1T-hafnium disulfide in P-3m1, Pd_Hf
functional: HSE06
r_min(Pd–S), charge state q = 0: 2.42 Å
off-center distance of the Pd dopant, charge state 0: 0.00 Å
r_min(Pd–S), charge state q = -1: 2.42 Å
off-center distance of the Pd dopant, charge state -1: 0.00 Å
r_min(Pd–S), charge state q = -2: 2.40 Å
off-center distance of the Pd dopant, charge state -2: 0.03 Å